Computed values

4H-SiC (P63mc), B on Si's site next to interstitial C, in its lowest form at each charge by HSE (remark: its two charges lie on unlike sites or axes; not checked against measurements) → (0/-1) charge transition level above the VBM at -1.5% hydrostatic volume change 2.658 eV, (0/-1) charge transition level above the VBM at +1.5% hydrostatic volume change 2.691 eV, defect level E(0/-1) − E_v, (001) biaxial strain of -2% 2.449 eV, defect level E(0/-1) − E_v, (001) biaxial strain of +2% 2.728 eV, thermodynamic transition level (0/-1) relative to the valence band maximum, uniaxial stress along [100] giving -1% strain, energetically preferred orientation 2.572 eV, thermodynamic transition level (0/-1) relative to the valence band maximum, uniaxial stress along [100] giving +1% strain, energetically preferred orientation 2.665 eV
individual Ge atom on the (0001) surface of Ti by r2SCAN+rVV10 (remark: this method missed its lab check on barriers) → hopping diffusion barrier E_hop along the lowest-barrier direction 0.070 eV
non-crystalline Ga-Zn oxide of metal composition Ga:Zn = 1:2, O atom (bonded to 1 Ga and 3 Zn; 3.93 Å from the defect) at interstitial H (charge -1; as H on metal; nearest metals Zn at 1.6 Å, Zn at 1.6 Å, Ga at 3.0 Å, Zn at 3.5 Å and Zn at 3.6 Å) by LAK on r2SCAN geometries (remark: such values missed their lab check; a learned potential made the glass; usually not the lowest form at this charge; includes a lasting rearrangement of the glass) → nuclear quadrupole coupling constant C_Q of ¹⁷O -1.61 MHz
tetragonal MoSi2 (I4/mmm, No. 139), Cl trapped at a vacancy of Mo, Cl next to 5 Si, including the vacancy's formation, Cl taken from HCl with release of H2, removed Mo referred to the pure element by RPBE on rescaled r2SCAN geometries (remark: not checked against measurements; vacancy energies converge slowly with the cell's size in this crystal) → solution energy E_sol excluding zero-point energy 7.21 eV, ΔE_sol (with r2SCAN ZPE correction) 7.22 eV